formula & space group & system & theory & shortest P-Co distance [Å] & shortest P-Si distance [Å] & distance of P from the nearest ideal Co site (a vacated one) [Å] \\
\hline
CoSi2 & Fm-3m & interstitial P, most stable site, P takes a site of Co and pushes that atom out, P next to 1 Co and 8 Si, host Co displaced off the lattice sites & DFT-r2SCAN & 2.12 & 2.37 & 0.19 \\